r2SCAN+rVV10 predicts that monoclinic ScBi2Se4Cl in C2/m has an a-axis lattice thermal conductivity at room temperature (r2SCAN, phonon BTE) of 0.72 W/mK, a component of the lattice thermal conductivity tensor along b at room temperature (DFT-r2SCAN, BTE) of 1.63 W/mK, a lattice thermal conductivity along [001] at room temperature obtained by solving the BTE with r2SCAN force constants of 0.58 W/mK, a thermal-conductivity-weighted median phonon mean free path at room temperature from r2SCAN BTE calculations of 4.5 nm, an isotopically pure average lattice thermal conductivity at room temperature (r2SCAN, BTE) of 1.03 W/mK and a four-phonon contribution to the total scattering rate of heat-carrying phonons at room temperature (BTE, r2SCAN) of 18.0 %.
r2SCAN meta-GGA gives monoclinic InSbO4 in P2_1/c an a-axis lattice thermal conductivity at room temperature (r2SCAN, phonon BTE) of 20.32 W/mK, a component of the lattice thermal conductivity tensor along b at room temperature (DFT-r2SCAN, BTE) of 19.18 W/mK, a lattice thermal conductivity along [001] at room temperature obtained by solving the BTE with r2SCAN force constants of 22.28 W/mK, a thermal-conductivity-weighted median phonon mean free path at room temperature from r2SCAN BTE calculations of 63.8 nm, an isotopically pure average lattice thermal conductivity at room temperature (r2SCAN, BTE) of 21.48 W/mK and a four-phonon contribution to the total scattering rate of heat-carrying phonons at room temperature (BTE, r2SCAN) of 4.5 %.
r2SCAN meta-GGA predicts that monoclinic Li2MnVP2O8 in P2_1/m (remark: without scattering by spins) has an a-axis lattice thermal conductivity at room temperature (r2SCAN, phonon BTE) of 2.74 W/mK, a component of the lattice thermal conductivity tensor along b at room temperature (DFT-r2SCAN, BTE) of 3.14 W/mK, a lattice thermal conductivity along [001] at room temperature obtained by solving the BTE with r2SCAN force constants of 2.50 W/mK, an isotopically pure average lattice thermal conductivity at room temperature (r2SCAN, BTE) of 2.80 W/mK and a lattice thermal conductivity along the most conductive direction at room temperature (BTE, r2SCAN) of 3.14 W/mK.
r2SCAN meta-GGA gives monoclinic ZrAg2Te3 in C2/m an a-axis lattice thermal conductivity at room temperature (r2SCAN, phonon BTE) of 0.85 W/mK, a component of the lattice thermal conductivity tensor along b at room temperature (DFT-r2SCAN, BTE) of 1.19 W/mK, a lattice thermal conductivity along [001] at room temperature obtained by solving the BTE with r2SCAN force constants of 0.73 W/mK, a thermal-conductivity-weighted median phonon mean free path at room temperature from r2SCAN BTE calculations of 46.9 nm, an isotopically pure average lattice thermal conductivity at room temperature (r2SCAN, BTE) of 0.93 W/mK and a four-phonon contribution to the total scattering rate of heat-carrying phonons at room temperature (BTE, r2SCAN) of 15.1 %.
r2SCAN meta-GGA predicts that monoclinic Ti4Cs2O9 in C2/m has an a-axis lattice thermal conductivity at room temperature (r2SCAN, phonon BTE) of 0.98 W/mK, a component of the lattice thermal conductivity tensor along b at room temperature (DFT-r2SCAN, BTE) of 4.13 W/mK, a lattice thermal conductivity along [001] at room temperature obtained by solving the BTE with r2SCAN force constants of 2.23 W/mK, a thermal-conductivity-weighted median phonon mean free path at room temperature from r2SCAN BTE calculations of 8.0 nm, an isotopically pure average lattice thermal conductivity at room temperature (r2SCAN, BTE) of 2.45 W/mK and a four-phonon contribution to the total scattering rate of heat-carrying phonons at room temperature (BTE, r2SCAN) of 7.1 %.
r2SCAN meta-GGA predicts that tetragonal AlZn2CuTe4 in I-42m has an a-axis lattice thermal conductivity at room temperature (r2SCAN, phonon BTE) of 11.29 W/mK, a component of the lattice thermal conductivity tensor along b at room temperature (DFT-r2SCAN, BTE) of 11.29 W/mK, a lattice thermal conductivity along [001] at room temperature obtained by solving the BTE with r2SCAN force constants of 11.22 W/mK, a thermal-conductivity-weighted median phonon mean free path at room temperature from r2SCAN BTE calculations of 203.5 nm, an isotopically pure average lattice thermal conductivity at room temperature (r2SCAN, BTE) of 11.55 W/mK and a four-phonon contribution to the total scattering rate of heat-carrying phonons at room temperature (BTE, r2SCAN) of 15.0 %.
r2SCAN+rVV10 gives monoclinic Sr2P2Se6 in P2_1/c an a-axis lattice thermal conductivity at room temperature (r2SCAN, phonon BTE) of 1.28 W/mK, a component of the lattice thermal conductivity tensor along b at room temperature (DFT-r2SCAN, BTE) of 1.22 W/mK, a lattice thermal conductivity along [001] at room temperature obtained by solving the BTE with r2SCAN force constants of 1.56 W/mK, a thermal-conductivity-weighted median phonon mean free path at room temperature from r2SCAN BTE calculations of 28.4 nm, an isotopically pure average lattice thermal conductivity at room temperature (r2SCAN, BTE) of 1.33 W/mK and a four-phonon contribution to the total scattering rate of heat-carrying phonons at room temperature (BTE, r2SCAN) of 7.1 %.
r2SCAN meta-GGA gives Ba3Sn2 in P43212 an a-axis lattice thermal conductivity at room temperature (r2SCAN, phonon BTE) of 0.72 W/mK, a component of the lattice thermal conductivity tensor along b at room temperature (DFT-r2SCAN, BTE) of 0.72 W/mK, a lattice thermal conductivity along [001] at room temperature obtained by solving the BTE with r2SCAN force constants of 0.70 W/mK, a thermal-conductivity-weighted median phonon mean free path at room temperature from r2SCAN BTE calculations of 17.9 nm, an isotopically pure average lattice thermal conductivity at room temperature (r2SCAN, BTE) of 0.72 W/mK and a four-phonon contribution to the total scattering rate of heat-carrying phonons at room temperature (BTE, r2SCAN) of 7.0 %.
r2SCAN+rVV10 gives monoclinic BiTl2SbTe4 in P2/m an a-axis lattice thermal conductivity at room temperature (r2SCAN, phonon BTE) of 1.12 W/mK, a component of the lattice thermal conductivity tensor along b at room temperature (DFT-r2SCAN, BTE) of 1.16 W/mK, a lattice thermal conductivity along [001] at room temperature obtained by solving the BTE with r2SCAN force constants of 0.88 W/mK, a thermal-conductivity-weighted median phonon mean free path at room temperature from r2SCAN BTE calculations of 10.9 nm, an isotopically pure average lattice thermal conductivity at room temperature (r2SCAN, BTE) of 1.04 W/mK and a four-phonon contribution to the total scattering rate of heat-carrying phonons at room temperature (BTE, r2SCAN) of 15.0 %.
r2SCAN+rVV10 predicts that monoclinic InCdAgSe3 in Cm has an a-axis lattice thermal conductivity at room temperature (r2SCAN, phonon BTE) of 0.69 W/mK, a component of the lattice thermal conductivity tensor along b at room temperature (DFT-r2SCAN, BTE) of 1.02 W/mK, a lattice thermal conductivity along [001] at room temperature obtained by solving the BTE with r2SCAN force constants of 0.64 W/mK, a thermal-conductivity-weighted median phonon mean free path at room temperature from r2SCAN BTE calculations of 5.5 nm, an isotopically pure average lattice thermal conductivity at room temperature (r2SCAN, BTE) of 0.78 W/mK and a four-phonon contribution to the total scattering rate of heat-carrying phonons at room temperature (BTE, r2SCAN) of 43.0 %.
r2SCAN meta-GGA gives RaNb2O3(PO4)2 in R-3c an a-axis lattice thermal conductivity at room temperature (r2SCAN, phonon BTE) of 1.80 W/mK, a component of the lattice thermal conductivity tensor along b at room temperature (DFT-r2SCAN, BTE) of 1.80 W/mK, a lattice thermal conductivity along [001] at room temperature obtained by solving the BTE with r2SCAN force constants of 1.25 W/mK, a thermal-conductivity-weighted median phonon mean free path at room temperature from r2SCAN BTE calculations of 5.7 nm, an isotopically pure average lattice thermal conductivity at room temperature (r2SCAN, BTE) of 1.62 W/mK and a four-phonon contribution to the total scattering rate of heat-carrying phonons at room temperature (BTE, r2SCAN) of 13.4 %.
r2SCAN+rVV10 gives monoclinic GaIn2Cu3Se6 in C2 an a-axis lattice thermal conductivity at room temperature (r2SCAN, phonon BTE) of 5.60 W/mK, a component of the lattice thermal conductivity tensor along b at room temperature (DFT-r2SCAN, BTE) of 5.82 W/mK, a lattice thermal conductivity along [001] at room temperature obtained by solving the BTE with r2SCAN force constants of 6.08 W/mK, a thermal-conductivity-weighted median phonon mean free path at room temperature from r2SCAN BTE calculations of 212.7 nm, an isotopically pure average lattice thermal conductivity at room temperature (r2SCAN, BTE) of 5.84 W/mK and a four-phonon contribution to the total scattering rate of heat-carrying phonons at room temperature (BTE, r2SCAN) of 16.1 %.
r2SCAN meta-GGA gives orthorhombic Rh2BeO4 in Pnma an a-axis lattice thermal conductivity at room temperature (r2SCAN, phonon BTE) of 62.84 W/mK, a component of the lattice thermal conductivity tensor along b at room temperature (DFT-r2SCAN, BTE) of 74.92 W/mK, a lattice thermal conductivity along [001] at room temperature obtained by solving the BTE with r2SCAN force constants of 65.46 W/mK, a thermal-conductivity-weighted median phonon mean free path at room temperature from r2SCAN BTE calculations of 214.2 nm, an isotopically pure average lattice thermal conductivity at room temperature (r2SCAN, BTE) of 68.06 W/mK and a four-phonon contribution to the total scattering rate of heat-carrying phonons at room temperature (BTE, r2SCAN) of 2.0 %.
r2SCAN+rVV10 predicts that tetragonal Zn2GeS4 in I-42m has an a-axis lattice thermal conductivity at room temperature (r2SCAN, phonon BTE) of 10.05 W/mK, a component of the lattice thermal conductivity tensor along b at room temperature (DFT-r2SCAN, BTE) of 10.05 W/mK, a lattice thermal conductivity along [001] at room temperature obtained by solving the BTE with r2SCAN force constants of 16.76 W/mK, a thermal-conductivity-weighted median phonon mean free path at room temperature from r2SCAN BTE calculations of 147.4 nm, an isotopically pure average lattice thermal conductivity at room temperature (r2SCAN, BTE) of 12.86 W/mK and a four-phonon contribution to the total scattering rate of heat-carrying phonons at room temperature (BTE, r2SCAN) of 9.6 %.
r2SCAN meta-GGA gives trigonal Cu3RbSe2 in P-3m1 an a-axis lattice thermal conductivity at room temperature (r2SCAN, phonon BTE) of 1.13 W/mK, a component of the lattice thermal conductivity tensor along b at room temperature (DFT-r2SCAN, BTE) of 1.13 W/mK, a lattice thermal conductivity along [001] at room temperature obtained by solving the BTE with r2SCAN force constants of 0.81 W/mK, a thermal-conductivity-weighted median phonon mean free path at room temperature from r2SCAN BTE calculations of 6.5 nm, an isotopically pure average lattice thermal conductivity at room temperature (r2SCAN, BTE) of 1.03 W/mK and a four-phonon contribution to the total scattering rate of heat-carrying phonons at room temperature (BTE, r2SCAN) of 17.8 %.
r2SCAN meta-GGA predicts that CuPt-type GaInP2 has an a-axis lattice thermal conductivity at room temperature (r2SCAN, phonon BTE) of 45.74 W/mK, a component of the lattice thermal conductivity tensor along b at room temperature (DFT-r2SCAN, BTE) of 45.74 W/mK, a lattice thermal conductivity along [001] at room temperature obtained by solving the BTE with r2SCAN force constants of 42.45 W/mK, a thermal-conductivity-weighted median phonon mean free path at room temperature from r2SCAN BTE calculations of 332.1 nm, an isotopically pure average lattice thermal conductivity at room temperature (r2SCAN, BTE) of 45.84 W/mK and a four-phonon contribution to the total scattering rate of heat-carrying phonons at room temperature (BTE, r2SCAN) of 20.0 %.
r2SCAN meta-GGA predicts that mayenite electride (Al7Ca6O16) (remark: without scattering by electrons; metallic, and in good metals electrons carry most of the heat; the lattice part leaves out scattering by electrons, so may be too high) has an a-axis lattice thermal conductivity at room temperature (r2SCAN, phonon BTE) of 4.48 W/mK, a component of the lattice thermal conductivity tensor along b at room temperature (DFT-r2SCAN, BTE) of 4.48 W/mK, a lattice thermal conductivity along [001] at room temperature obtained by solving the BTE with r2SCAN force constants of 4.48 W/mK, an isotopically pure average lattice thermal conductivity at room temperature (r2SCAN, BTE) of 4.48 W/mK and a lattice thermal conductivity along the most conductive direction at room temperature (BTE, r2SCAN) of 4.48 W/mK.
r2SCAN meta-GGA predicts that monoclinic Nb2SnO6 in C2/c has an a-axis lattice thermal conductivity at room temperature (r2SCAN, phonon BTE) of 2.16 W/mK, a component of the lattice thermal conductivity tensor along b at room temperature (DFT-r2SCAN, BTE) of 2.34 W/mK, a lattice thermal conductivity along [001] at room temperature obtained by solving the BTE with r2SCAN force constants of 2.86 W/mK, a thermal-conductivity-weighted median phonon mean free path at room temperature from r2SCAN BTE calculations of 12.1 nm, an isotopically pure average lattice thermal conductivity at room temperature (r2SCAN, BTE) of 2.46 W/mK and a four-phonon contribution to the total scattering rate of heat-carrying phonons at room temperature (BTE, r2SCAN) of 16.0 %.
r2SCAN+rVV10 gives tetragonal La2CaTe4 in I-42d an a-axis lattice thermal conductivity at room temperature (r2SCAN, phonon BTE) of 0.98 W/mK, a component of the lattice thermal conductivity tensor along b at room temperature (DFT-r2SCAN, BTE) of 0.98 W/mK, a lattice thermal conductivity along [001] at room temperature obtained by solving the BTE with r2SCAN force constants of 1.00 W/mK, a thermal-conductivity-weighted median phonon mean free path at room temperature from r2SCAN BTE calculations of 9.1 nm, an isotopically pure average lattice thermal conductivity at room temperature (r2SCAN, BTE) of 0.99 W/mK and a four-phonon contribution to the total scattering rate of heat-carrying phonons at room temperature (BTE, r2SCAN) of 12.8 %.
r2SCAN+rVV10 gives tetragonal Mg5Te4S in I-4m2 an a-axis lattice thermal conductivity at room temperature (r2SCAN, phonon BTE) of 8.63 W/mK, a component of the lattice thermal conductivity tensor along b at room temperature (DFT-r2SCAN, BTE) of 8.63 W/mK, a lattice thermal conductivity along [001] at room temperature obtained by solving the BTE with r2SCAN force constants of 5.59 W/mK, a thermal-conductivity-weighted median phonon mean free path at room temperature from r2SCAN BTE calculations of 87.9 nm, an isotopically pure average lattice thermal conductivity at room temperature (r2SCAN, BTE) of 7.90 W/mK and a four-phonon contribution to the total scattering rate of heat-carrying phonons at room temperature (BTE, r2SCAN) of 16.0 %.
r2SCAN+rVV10 predicts that orthorhombic Ca2BiO6As in Cmc2_1 has an a-axis lattice thermal conductivity at room temperature (r2SCAN, phonon BTE) of 2.03 W/mK, a component of the lattice thermal conductivity tensor along b at room temperature (DFT-r2SCAN, BTE) of 1.31 W/mK, a lattice thermal conductivity along [001] at room temperature obtained by solving the BTE with r2SCAN force constants of 2.87 W/mK, a thermal-conductivity-weighted median phonon mean free path at room temperature from r2SCAN BTE calculations of 22.3 nm, an isotopically pure average lattice thermal conductivity at room temperature (r2SCAN, BTE) of 2.07 W/mK and a four-phonon contribution to the total scattering rate of heat-carrying phonons at room temperature (BTE, r2SCAN) of 9.8 %.
r2SCAN meta-GGA gives tetragonal HgLi2SiO4 in I-42m an a-axis lattice thermal conductivity at room temperature (r2SCAN, phonon BTE) of 4.77 W/mK, a component of the lattice thermal conductivity tensor along b at room temperature (DFT-r2SCAN, BTE) of 4.77 W/mK, a lattice thermal conductivity along [001] at room temperature obtained by solving the BTE with r2SCAN force constants of 3.08 W/mK, a thermal-conductivity-weighted median phonon mean free path at room temperature from r2SCAN BTE calculations of 7.6 nm, an isotopically pure average lattice thermal conductivity at room temperature (r2SCAN, BTE) of 4.24 W/mK and a four-phonon contribution to the total scattering rate of heat-carrying phonons at room temperature (BTE, r2SCAN) of 17.9 %.
r2SCAN meta-GGA predicts that tetragonal BeMgSi2P4 in I-4 has an a-axis lattice thermal conductivity at room temperature (r2SCAN, phonon BTE) of 35.92 W/mK, a component of the lattice thermal conductivity tensor along b at room temperature (DFT-r2SCAN, BTE) of 35.92 W/mK, a lattice thermal conductivity along [001] at room temperature obtained by solving the BTE with r2SCAN force constants of 37.24 W/mK, a thermal-conductivity-weighted median phonon mean free path at room temperature from r2SCAN BTE calculations of 204.4 nm, an isotopically pure average lattice thermal conductivity at room temperature (r2SCAN, BTE) of 37.36 W/mK and a four-phonon contribution to the total scattering rate of heat-carrying phonons at room temperature (BTE, r2SCAN) of 6.0 %.
r2SCAN meta-GGA gives wurtzite GaP in P6_3mc an a-axis lattice thermal conductivity at room temperature (r2SCAN, phonon BTE) of 111.19 W/mK, a component of the lattice thermal conductivity tensor along b at room temperature (DFT-r2SCAN, BTE) of 111.19 W/mK, a lattice thermal conductivity along [001] at room temperature obtained by solving the BTE with r2SCAN force constants of 103.86 W/mK, a thermal-conductivity-weighted median phonon mean free path at room temperature from r2SCAN BTE calculations of 1081.2 nm, an isotopically pure average lattice thermal conductivity at room temperature (r2SCAN, BTE) of 119.81 W/mK and a four-phonon contribution to the total scattering rate of heat-carrying phonons at room temperature (BTE, r2SCAN) of 18.9 %. In the lab, GaP (F-43m) shows a thermal conductivity of 75.2 W/(m K) (300 K). In the lab, GaP (zincblende, F-43m) shows a thermal conductivity of 77 W/(m K) (298 K).
r2SCAN meta-GGA gives monoclinic YPb2SbO6 in C2/c an a-axis lattice thermal conductivity at room temperature (r2SCAN, phonon BTE) of 1.41 W/mK, a component of the lattice thermal conductivity tensor along b at room temperature (DFT-r2SCAN, BTE) of 1.26 W/mK, a lattice thermal conductivity along [001] at room temperature obtained by solving the BTE with r2SCAN force constants of 1.53 W/mK, a thermal-conductivity-weighted median phonon mean free path at room temperature from r2SCAN BTE calculations of 10.5 nm, an isotopically pure average lattice thermal conductivity at room temperature (r2SCAN, BTE) of 1.41 W/mK and a four-phonon contribution to the total scattering rate of heat-carrying phonons at room temperature (BTE, r2SCAN) of 14.3 %.
r2SCAN+rVV10 predicts that Ga2GeSe in I-42d has an a-axis lattice thermal conductivity at room temperature (r2SCAN, phonon BTE) of 10.77 W/mK, a component of the lattice thermal conductivity tensor along b at room temperature (DFT-r2SCAN, BTE) of 10.77 W/mK, a lattice thermal conductivity along [001] at room temperature obtained by solving the BTE with r2SCAN force constants of 10.20 W/mK, a thermal-conductivity-weighted median phonon mean free path at room temperature from r2SCAN BTE calculations of 92.1 nm, an isotopically pure average lattice thermal conductivity at room temperature (r2SCAN, BTE) of 10.85 W/mK and a four-phonon contribution to the total scattering rate of heat-carrying phonons at room temperature (BTE, r2SCAN) of 10.7 %.
r2SCAN meta-GGA predicts that Sc2ZrO5 in Pnma has an a-axis lattice thermal conductivity at room temperature (r2SCAN, phonon BTE) of 2.32 W/mK, a component of the lattice thermal conductivity tensor along b at room temperature (DFT-r2SCAN, BTE) of 2.78 W/mK, a lattice thermal conductivity along [001] at room temperature obtained by solving the BTE with r2SCAN force constants of 1.80 W/mK, a thermal-conductivity-weighted median phonon mean free path at room temperature from r2SCAN BTE calculations of 3.1 nm, an isotopically pure average lattice thermal conductivity at room temperature (r2SCAN, BTE) of 2.31 W/mK and a four-phonon contribution to the total scattering rate of heat-carrying phonons at room temperature (BTE, r2SCAN) of 11.6 %.
r2SCAN meta-GGA gives Ba4Hf3O10 in I4/mmm an a-axis lattice thermal conductivity at room temperature (r2SCAN, phonon BTE) of 5.36 W/mK, a component of the lattice thermal conductivity tensor along b at room temperature (DFT-r2SCAN, BTE) of 5.36 W/mK, a lattice thermal conductivity along [001] at room temperature obtained by solving the BTE with r2SCAN force constants of 2.83 W/mK, a thermal-conductivity-weighted median phonon mean free path at room temperature from r2SCAN BTE calculations of 13.0 nm, an isotopically pure average lattice thermal conductivity at room temperature (r2SCAN, BTE) of 4.52 W/mK and a four-phonon contribution to the total scattering rate of heat-carrying phonons at room temperature (BTE, r2SCAN) of 13.9 %.
r2SCAN meta-GGA predicts that MgBe2Se3 in Cc has an a-axis lattice thermal conductivity at room temperature (r2SCAN, phonon BTE) of 20.05 W/mK, a component of the lattice thermal conductivity tensor along b at room temperature (DFT-r2SCAN, BTE) of 18.99 W/mK, a lattice thermal conductivity along [001] at room temperature obtained by solving the BTE with r2SCAN force constants of 19.33 W/mK, a thermal-conductivity-weighted median phonon mean free path at room temperature from r2SCAN BTE calculations of 150.4 nm, an isotopically pure average lattice thermal conductivity at room temperature (r2SCAN, BTE) of 21.55 W/mK and a four-phonon contribution to the total scattering rate of heat-carrying phonons at room temperature (BTE, r2SCAN) of 6.4 %.
r2SCAN meta-GGA predicts that tetragonal BaHCl in P4/nmm has an a-axis lattice thermal conductivity at room temperature (r2SCAN, phonon BTE) of 4.12 W/mK, a component of the lattice thermal conductivity tensor along b at room temperature (DFT-r2SCAN, BTE) of 4.12 W/mK, a lattice thermal conductivity along [001] at room temperature obtained by solving the BTE with r2SCAN force constants of 2.52 W/mK, a thermal-conductivity-weighted median phonon mean free path at room temperature from r2SCAN BTE calculations of 16.3 nm, an isotopically pure average lattice thermal conductivity at room temperature (r2SCAN, BTE) of 3.62 W/mK and a four-phonon contribution to the total scattering rate of heat-carrying phonons at room temperature (BTE, r2SCAN) of 10.6 %.
r2SCAN meta-GGA predicts that Li8PdO6 in R-3 has an a-axis lattice thermal conductivity at room temperature (r2SCAN, phonon BTE) of 4.74 W/mK, a component of the lattice thermal conductivity tensor along b at room temperature (DFT-r2SCAN, BTE) of 4.74 W/mK, a lattice thermal conductivity along [001] at room temperature obtained by solving the BTE with r2SCAN force constants of 5.71 W/mK, a thermal-conductivity-weighted median phonon mean free path at room temperature from r2SCAN BTE calculations of 24.0 nm, an isotopically pure average lattice thermal conductivity at room temperature (r2SCAN, BTE) of 5.10 W/mK and a four-phonon contribution to the total scattering rate of heat-carrying phonons at room temperature (BTE, r2SCAN) of 13.3 %.
r2SCAN+rVV10 predicts that orthorhombic Zn4SeS3 in Pmn2_1 has an a-axis lattice thermal conductivity at room temperature (r2SCAN, phonon BTE) of 20.58 W/mK, a component of the lattice thermal conductivity tensor along b at room temperature (DFT-r2SCAN, BTE) of 19.81 W/mK, a lattice thermal conductivity along [001] at room temperature obtained by solving the BTE with r2SCAN force constants of 20.15 W/mK, a thermal-conductivity-weighted median phonon mean free path at room temperature from r2SCAN BTE calculations of 257.2 nm, an isotopically pure average lattice thermal conductivity at room temperature (r2SCAN, BTE) of 21.45 W/mK and a four-phonon contribution to the total scattering rate of heat-carrying phonons at room temperature (BTE, r2SCAN) of 16.8 %.